At the DFT (PBEsol) level, Ca$_{2}$BaBr$_{6}$ (P$\bar{3}$1m) (uniaxially strained by +1.2% along [0001]) shows a strain energy of 0.185 meV per atom and a uniaxial stress σ (positive in tension) of 0.139 GPa.

At the DFT (r2SCAN) level, GaAl3P2Bi2 (R3m) (-0.75% biaxial strain in the (0001) plane) shows a strain energy of 1.212 meV per atom and an average in-plane normal stress (+ tensile, − compressive) of -1.009 GPa.

At the PET-OMAD-S (machine-learned potential) level, zinc-blende beryllium telluride (+4.5% shear deformation between [110] and [001]) shows a strain energy of 6.734 meV per atom and a σ$_{shear}$ of 2.189 GPa.

According to DFT (LDA), B2NP (Pmc21) (+3.6% biaxial strain in the (001) plane) has a strain energy of 40.54 meV per atom and an average in-plane normal stress (+ tensile, − compressive) of 20.04 GPa.

According to DFT (r2SCAN), HgCdZn$_{2}$S$_{3}$Se (Pm) (+1.2% (001) biaxial strain) has a strain energy of 2.053 meV per atom and an average in-plane normal stress (+ tensile, − compressive) of 1.173 GPa.

At the PBEsol+D3 level, γ′-gallium monoselenide (R$\bar{3}$m) (-4.5% (0001) biaxial strain) shows a strain energy of 38.94 meV per atom and an average in-plane normal stress (+ tensile, − compressive) of -6.201 GPa.

According to DFT (PBEsol), ZnHgCd$_{2}$S$_{4}$ (R3m) (uniaxial strain ∥ [1$\bar{1}$00]: +3%, transverse dimensions constant) has a strain energy of 5.925 meV per atom and a uniaxial stress σ (positive in tension) of 2.670 GPa.

At the PET-OMat-S (machine-learned potential) level, Ag$_{4}$PtPd$_{4}$ (I4/mmm) (uniaxially strained by +2% along [001]) shows a strain energy of 1.380 meV per atom and a uniaxial stress σ (positive in tension) of 1.406 GPa.